Calculated properties

HfO2 (space group Pca21), Ti on Hf's site next to a vacancy of O, charge +1, spin 1/2, on the O site with 4 Hf at a mean 2.18 Å, about C1 symmetry, nucleus: O with 1 Ti at 1.91 Å and 2 Hf at 2.12 to 2.13 Å, 1.91 Å from the atom with the most spin
functional: DD-PBE0 on HSE06 geometries
remark: the electron may be partly the host's own
isotropic ¹⁷O hyperfine coupling a: 4.27 MHz
axial ¹⁷O hyperfine coupling b (A∥ = a + 2b): -0.81 MHz
quadrupole coupling eQVzz/h of ¹⁷O: 1.59 MHz
net spin on the atom (in its Voronoi cell): -0.002 electrons

baddeleyite (zirconia), Se replacing O (Se$_{O}$), charge -1, spin 1/2, on the O site with 3 Zr at a mean 2.09 Å, about C1 symmetry, nucleus: O with 4 Zr at 2.14 to 2.22 Å, 2.16 Å from the atom with the most spin
functional: r2SCAN on HSE06 geometries
remark: in a test radical the isotropic part was over 25% off the all-electron value
isotropic ¹⁷O hyperfine coupling a: -0.62 MHz
axial ¹⁷O hyperfine coupling b (A∥ = a + 2b): -2.54 MHz

α-alumina (space group R$\bar{3}$c, no. 167), F–Ga defect pair (F$_{O}$–Ga$_{Al}$), charge 0, spin 1/2, about C1 symmetry, nucleus: O with 3 Al at 1.82 to 1.92 Å and 1 Ga at 1.94 Å, 1.94 Å from the atom with the most spin
functional: PBEsol on HSE06 geometries
remark: this charge is never the stable one
isotropic ¹⁷O hyperfine coupling a: -114 MHz
axial ¹⁷O hyperfine coupling b (A∥ = a + 2b): -14.2 MHz
quadrupole coupling eQVzz/h of ¹⁷O: 1.98 MHz
net spin on the atom (in its Voronoi cell): 0.095 electrons

α-quartz SiO2 (space group P3221), Ga on Si's site next to Mg on Si's site, charge 0, spin 1/2, about C1 symmetry, nucleus: O with 1 O at 1.33 Å and 1 Si at 1.72 Å, 1.33 Å from the atom with the most spin
functional: r2SCAN on HSE06 geometries
remark: in a test radical the isotropic part was over 25% off the all-electron value
isotropic ¹⁷O hyperfine coupling a: -44.5 MHz
axial ¹⁷O hyperfine coupling b (A∥ = a + 2b): -59.7 MHz

HfZrO4 (space group Pc), F on O's site next to Ti on Hf's site, polar orthorhombic phase, Hf and Zr in alternate (001) planes, charge 0, spin 1/2, on the O site with 2 Hf and 1 Zr at a mean 2.11 Å, about C1 symmetry, nucleus: O with 1 Ti at 2.10 Å, 2 Zr at 2.12 to 2.25 Å and 1 Hf at 2.21 Å, 2.1 Å from the atom with the most spin
functional: PBEsol on HSE06 geometries
isotropic ¹⁷O hyperfine coupling a: 3.33 MHz
axial ¹⁷O hyperfine coupling b (A∥ = a + 2b): -2.27 MHz
quadrupole coupling eQVzz/h of ¹⁷O: -0.75 MHz
net spin on the atom (in its Voronoi cell): 0.019 electrons